{"formula": "amorphous Ga-Zn oxide (Ga:Zn = 2:1)", "case": "defect-free", "xc": "HSE06 on r2SCAN geometries", "remark": "such values missed their lab check; a learned potential made the glass", "maximum mean magnitude of the ⁶⁷Zn nuclear quadrupole coupling constant C_Q over 8 quenched samples [MHz]": 26.0, "sample-to-sample 1σ of the mean ⁶⁷Zn quadrupolar coupling strength C_Q, 8 quenched samples [MHz]": 2.0, "mean size of the quadrupole coupling C_Q of ⁷¹Ga, mean over 8 quenched samples [MHz]": 16.6, "average magnitude of the ⁷¹Ga quadrupole coupling constant C_Q, minimum of 8 quenched samples [MHz]": 15.6, "gallium-71 mean absolute C_Q (max of 8 quenched samples) [MHz]": 17.4, "1σ sample-to-sample spread in the mean absolute ⁷¹Ga quadrupolar coupling constant C_Q across 8 quenched samples [MHz]": 0.8}